With r2SCAN on r2SCAN+rVV10 geometries, we obtain for a C atom (in C11H13Hf; bonded to H, 2 C and Hf; one of 10 alike) of the adsorbed product of the step O-H* + HfCp2Me2 → O-Hf(C5H5)2Me* + CH4 on hydroxylated monoclinic HfO2(-111), with 2.3 terminal OH and 2.3 bridging OH per nm² (coverage 0.76 per nm²) (remark: the product may have lower forms) a Bader charge of C (ground state) of -0.23 e, a Bader charge of C (with the core hole, counting its charge) of -1.28 e, an adsorbate's gain of Bader electrons with the core hole (which overstates the charge transfer) of 0.12 and a range of the initial-state C 1s shifts over the like atoms (highest less lowest) of 0.33 eV. With r2SCAN on r2SCAN+rVV10 geometries, we obtain for a C atom (bonded to 3 H and Al; one of 2 alike) of intact adsorbed AlHMe2 on α-cristobalite SiO2(101) with 4.9 single silanols per nm² (coverage 0.61 per nm²) a Bader charge of C (ground state) of -0.71 e, a Bader charge of C (with the core hole, counting its charge) of -1.36 e and an adsorbate's gain of Bader electrons with the core hole (which overstates the charge transfer) of 0.08. Calculations on a C atom (bonded to 3 H and C; one of 8 alike) of intact adsorbed Hf(OiPr)4 on β-Si₃N₄ (0001) facet functionalized with NH₂ at 6.0/nm² and NH at 6.0/nm² (surface coverage 0.67 nm⁻²) with r2SCAN on r2SCAN+rVV10 geometries yield a Bader charge of C (ground state) of 0.03 e, a Bader charge of C (with the core hole, counting its charge) of -1.09 e, an adsorbate's gain of Bader electrons with the core hole (which overstates the charge transfer) of 0.07 and a range of the initial-state C 1s shifts over the like atoms (highest less lowest) of 0.25 eV. Calculations on a C atom (bonded to 2 F and C, and to Si of the surface; one of 2 alike) of intact adsorbed hexafluorobutadiene on pristine (010) facet of Pnma NiSi (smallest lattice constant b) (surface coverage 0.89 nm⁻²) with r2SCAN on r2SCAN+rVV10 geometries (remark: the thin slab distorts; the surface is metastable, as it has a lower form; at best metastable, as a reacted form is lower) yield a Bader charge of C (ground state) of 0.65 e, a Bader charge of C (with the core hole, counting its charge) of 0.01 e and an adsorbate's gain of Bader electrons with the core hole (which overstates the charge transfer) of 0.52. Calculations on a C atom (bonded to H and 2 C, and to Ru of the surface; one of 4 alike) of intact adsorbed MgCp2 on bare Ru(0001) (coverage 0.99 per nm²) with r2SCAN on r2SCAN+rVV10 geometries (remark: partly dissociated, with a bond stretched by over 18%) yield a Bader charge of C (ground state) of -0.14 e, a Bader charge of C (with the core hole, counting its charge) of -1.25 e, an adsorbate's gain of Bader electrons with the core hole (which overstates the charge transfer) of 0.77 and a range of the initial-state C 1s shifts over the like atoms (highest less lowest) of 0.29 eV. Calculations on the vacancy–vacancy complex (VC–VSi) in 4H-silicon carbide (4H polytype, charge -2, on the Si site with 4 C at 1.88 to 1.89 Å and the C site with 4 Si at 1.88 to 1.90 Å, atom: C with 3 Si at 1.77 to 1.79 Å, 2.1 Å from the defect) with DFT-r2SCAN (remark: the vacancy's electrons may be shared out unevenly) yield a Bader charge of C (ground state) of -2.62 e and a change in the Bader charge of C (from the perfect crystal) of 0.11 e. With r2SCAN on r2SCAN+rVV10 geometries, we obtain for a C atom (bonded to 3 H and Al, and to Ti of the surface; one of 2 alike) of intact adsorbed AlMe3 on bare TiN(100) (coverage 0.86 per nm²) a Bader charge of C (ground state) of -0.78 e. With r2SCAN on r2SCAN+rVV10 geometries, we obtain for a C atom (in C3H9Si; bonded to 3 H and Si, and to Ti of the surface) of reacted SiMe3Cl (split into C3H9Si (on Si and Ti) and Cl (on Ti)) on bare, unpassivated (001) surface of the C54 polymorph of TiSi₂ (surface coverage 0.64 nm⁻²) (remark: the thin slab distorts; the surface is metastable, as it has a lower form; other products may be lower) a Bader charge of C (ground state) of -0.77 e, a Bader charge of C (with the core hole, counting its charge) of -1.45 e and an adsorbate's gain of Bader electrons with the core hole (which overstates the charge transfer) of 0.68. With r2SCAN on r2SCAN+rVV10 geometries, we obtain for a C atom (in C6H5S; bonded to H and 2 C, and to 2 W of the surface) of reacted PhSH (split into C6H5S (on W) and H (on W)) on bare (110)-oriented tungsten surface (surface coverage 0.88 nm⁻²) (remark: other products may be lower) a Bader charge of C (ground state) of -0.32 e, a Bader charge of C (with the core hole, counting its charge) of -1.22 e and an adsorbate's gain of Bader electrons with the core hole (which overstates the charge transfer) of 0.82. Calculations on a C atom (in a molecule with no bond to the surface; bonded to 3 H and Si; one of 6 alike) of intact adsorbed SiMe3(NHSiMe3) on InGaZnO₄ (amorphous, 6.9 surface OH per nm²) (surface coverage 0.86 nm⁻²) with r2SCAN on r2SCAN+rVV10 geometries (remark: one small patch, and a learned potential made the glass; the surface is metastable, as it has a lower form) yield a Bader charge of C (ground state) of -0.74 e, a Bader charge of C (with the core hole, counting its charge) of -1.40 e, an adsorbate's gain of Bader electrons with the core hole (which overstates the charge transfer) of 0.08 and a range of the initial-state C 1s shifts over the like atoms (highest less lowest) of 0.31 eV. With r2SCAN on r2SCAN+rVV10 geometries, we obtain for a C atom (bonded to 3 H and Si; one of 3 alike) of intact adsorbed SiHMe3 on O-covered Mo(110) (0.50 ML, threefold sites, 2×1) (surface coverage 0.89 nm⁻²) (remark: at best metastable, as a reacted form is lower; the hole is probably overscreened in this small cell) a Bader charge of C (with the core hole, counting its charge) of -1.42 e and an adsorbate's gain of Bader electrons with the core hole (which overstates the charge transfer) of 0.26. With DFT-r2SCAN, we obtain for C on O's site next to interstitial H in alpha-Al2O3 (R-3c) (charge +3, atom: C with 1 H at 1.06 Å, 2 O at 1.47 to 1.51 Å and 2 Al at 2.14 to 2.25 Å, part of the defect) a Bader charge of C (ground state) of 0.05 e. Calculations on a C atom (bonded to O and 2 C, and to Ge of the surface) of intact adsorbed hexafluoroacetylacetone (enol) on p(2×2) asymmetric-dimer phase of clean Si₀.₅Ge₀.₅(100) (surface coverage 0.82 nm⁻²) with r2SCAN on r2SCAN+rVV10 geometries (remark: one random arrangement of the alloy) yield a Bader charge of C (ground state) of 0.29 e, a Bader charge of C (with the core hole, counting its charge) of -0.57 e and an adsorbate's gain of Bader electrons with the core hole (which overstates the charge transfer) of 0.45. With r2SCAN on r2SCAN+rVV10 geometries, we obtain for a C atom (bonded to O and W; one of 4 alike) of intact adsorbed W(CO)6 on clean (110) surface of NiAl (surface coverage 1.08 nm⁻²) (remark: at best metastable, as a reacted form is lower) a Bader charge of C (ground state) of 0.80 e, a Bader charge of C (with the core hole, counting its charge) of 0.15 e, an adsorbate's gain of Bader electrons with the core hole (which overstates the charge transfer) of 0.99 and a range of the initial-state C 1s shifts over the like atoms (highest less lowest) of 0.15 eV. With r2SCAN on r2SCAN+rVV10 geometries, we obtain for a C atom (bonded to 3 H and Si; one of 3 alike) of intact adsorbed SiMe3(OH) on clean (110) surface of RuAl (surface coverage 1.00 nm⁻²) (remark: the hole is probably overscreened in this small cell; a charge-transfer final state, so the main line may lie higher) a Bader charge of C (with the core hole, counting its charge) of -1.45 e and an adsorbate's gain of Bader electrons with the core hole (which overstates the charge transfer) of 0.53. Calculations on a C atom (bonded to H and 2 N; C-N 1.32 to 1.34 Å) of intact adsorbed 1,2,4-triazole on bare (111)-oriented copper surface (surface coverage 1.14 nm⁻²) with r2SCAN on r2SCAN+rVV10 geometries yield a Bader charge of C (ground state) of 1.12 e. Calculations on a C atom (in CH3Al; bonded to 3 H and Al) of reacted AlMe3 (split into CH3Al (on Co) and 2 × CH3 (on Co)) on bare (0001)-oriented cobalt surface (surface coverage 1.19 nm⁻²) with r2SCAN on r2SCAN+rVV10 geometries (remark: other products may be lower; the hole is probably overscreened in this small cell) yield a Bader charge of C (with the core hole, counting its charge) of -1.35 e and an adsorbate's gain of Bader electrons with the core hole (which overstates the charge transfer) of 0.92. Calculations on a C atom (in C7H12HfNO; bonded to H, 2 C and Hf; one of 5 alike) of the adsorbed product of the step O-Hf(C5H5)(NMe2)2* + H2O → O-Hf(C5H5)(NMe2)(OH)* + HNMe2 (earlier: HfCp(NMe2)3 binds at O-H and loses NMe2 as HNMe2) on hydroxylated monoclinic ZrO2(-111), with 4.5 bridging OH per nm² (coverage 0.75 per nm²) with r2SCAN on r2SCAN+rVV10 geometries (remark: the product may have lower forms) yield a Bader charge of C (ground state) of -0.17 e, a Bader charge of C (with the core hole, counting its charge) of -1.28 e, an adsorbate's gain of Bader electrons with the core hole (which overstates the charge transfer) of 0.19 and a range of the initial-state C 1s shifts over the like atoms (highest less lowest) of 0.19 eV. With r2SCAN on r2SCAN+rVV10 geometries, we obtain for a C atom (bonded to 3 H and C) of intact adsorbed BuSH on CoSi₂(111) without adsorbates, its outer trilayer consisting of one Co plane between two Si planes (surface coverage 0.91 nm⁻²) (remark: the hole is probably overscreened in this small cell) a Bader charge of C (with the core hole, counting its charge) of -1.08 e and an adsorbate's gain of Bader electrons with the core hole (which overstates the charge transfer) of 0.30. With r2SCAN on r2SCAN+rVV10 geometries, we obtain for a C atom (bonded to 2 H, O and C) of gaseous 2,2,2-trifluoroethanol (CF3CH2OH) (free gas-phase molecule) a Bader charge of C (ground state) of 0.60 e and a Bader charge of C (with the core hole, counting its charge) of -0.53 e. Calculations on a C atom (bonded to 3 H and Au; one of 3 alike) of gaseous trimethyl(trimethylphosphine)gold (AuMe3(PMe3)) (free gas-phase molecule) with r2SCAN on r2SCAN+rVV10 geometries yield a Bader charge of C (ground state) of -0.12 e, a Bader charge of C (with the core hole, counting its charge) of -1.08 e and a range of the initial-state C 1s shifts over the like atoms (highest less lowest) of 0.13 eV. Calculations on an additional C atom in a-Ru₅₀Ta₅₀ (in one cell, at the most stable site, with nearby atoms Ru 2.17, Ta 2.17, Ru 2.18, Ta 2.20, Ta 2.28, Ta 2.31, Ta 2.37 Å away) with DFT-r2SCAN (remark: a learned potential made the glass) yield a Bader charge of C of -1.56 e, a rough partial volume of C of 3.9 Å³ and a largest displacement of a host atom (one of Ta) of 0.13 Å. Calculations on a C atom (bonded to O and 3 C) of gaseous 1-methoxy-2-methyl-2-propanol (Hmmp) (free gas-phase molecule) with r2SCAN on r2SCAN+rVV10 geometries yield a Bader charge of C (ground state) of 0.58 e and a Bader charge of C (with the core hole, counting its charge) of -0.55 e. Calculations on a C atom (in C10H10Co2O4; bonded to O and Co, and to Rh of the surface) of reacted dicobalt hexacarbonyl tert-butylacetylene (split into C10H10Co2O4 (on Rh) and 2 × CO (on Rh)) on bare (111)-oriented rhodium surface (surface coverage 1.01 nm⁻²) with r2SCAN on r2SCAN+rVV10 geometries (remark: other products may be lower) yield a Bader charge of C (ground state) of 0.86 e, a Bader charge of C (with the core hole, counting its charge) of 0.19 e and an adsorbate's gain of Bader electrons with the core hole (which overstates the charge transfer) of 1.04. With r2SCAN on r2SCAN+rVV10 geometries, we obtain for a C atom (bonded to 3 H and O) of intact adsorbed MeOH on bare Ge(100) in the p(2×2) buckled-dimer reconstruction (surface coverage 0.78 nm⁻²) (remark: less sure, as electrons probably drifted into a level that the hole pulls down) a Bader charge of C (with the core hole, counting its charge) of -0.64 e and an adsorbate's gain of Bader electrons with the core hole (which overstates the charge transfer) of 0.23. Calculations on a C atom (bonded to 3 H and Al; one of 3 alike) of intact adsorbed AlMe3 on hydroxylated MgO(111) surface with 13.1 bridging OH groups per nm² (surface coverage 1.09 nm⁻²) with r2SCAN on r2SCAN+rVV10 geometries yield a Bader charge of C (ground state) of -0.68 e, a Bader charge of C (with the core hole, counting its charge) of -1.34 e, an adsorbate's gain of Bader electrons with the core hole (which overstates the charge transfer) of 0.08 and a range of the initial-state C 1s shifts over the like atoms (highest less lowest) of 0.11 eV. With r2SCAN on r2SCAN+rVV10 geometries, we obtain for a C atom (bonded to O and 2 C; one of 2 alike) of intact adsorbed acetylacetone (enol) on clean (110) surface of InP (surface coverage 0.68 nm⁻²) a Bader charge of C (ground state) of 0.77 e. Calculations on a C atom (in C2H5O; bonded to 3 H and C) of reacted MeCHO (turned into C2H5O (with H from the slab, on Si)) on H–Si(100)(2×1) with one Si–H bond per dimer atom (surface coverage 0.85 nm⁻²) with r2SCAN on r2SCAN+rVV10 geometries (remark: other products may be lower) yield a Bader charge of C (ground state) of 0.09 e, a Bader charge of C (with the core hole, counting its charge) of -1.09 e and an adsorbate's gain of Bader electrons with the core hole (which overstates the charge transfer) of 0.11. Calculations on Cᵢ migration in titanium aluminide (TiAl) (No. 123) (C surrounded by 3 Al and 3 Ti at the rate-determining saddle point for three-dimensional diffusion) with DFT-r2SCAN (remark: run without spin, though r2SCAN would give the crystal moments) yield a Bader charge of C of -2.49 e and a Bader volume of C of 15.4 Å³.